DFT results

Crystal	Symmetry	Method	Te 5p orbital occupancy per atom	Tellurium 5p band centre (filled states only, valence band top at zero) [eV]
YBiTe3	R3m	r²SCAN+rVV10	4.5	-2.10